DD-PBE0 on HSE06 geometries predicts that the (Be$_{\mathrm{Al}}$–Ge$_{\mathrm{Al}}$) defect complex in wurtzite AlN [P6$_{3}$mc, no. 186] (charge +1, spin 1/2, about C1 symmetry, nucleus: Al with 4 N at 1.86 to 1.90 Å, 1.89 Å from the atom with the most spin) (remark: the isotropic part lacks core polarization) has a ²⁷Al isotropic hyperfine coupling constant of -27.3 MHz and a ²⁷Al dipolar hyperfine coupling b (A$_{∥}$ = a$_{iso}$ + 2b) of 1.08 MHz.
r2SCAN on HSE06 geometries gives the (Ca$_{\mathrm{Al}}$–V$_{\mathrm{Al}}$) defect complex in α-Al$_{2}$O$_{3}$ (charge -3, spin 1/2, about C1 symmetry, nucleus: Al with 6 O at 1.83 to 1.97 Å, part of the defect, 3.7 Å from the atom with the most spin) (remark: the isotropic part lacks core polarization) a ²⁷Al isotropic hyperfine coupling constant of -0.11 MHz and a ²⁷Al dipolar hyperfine coupling b (A$_{∥}$ = a$_{iso}$ + 2b) of 0.31 MHz.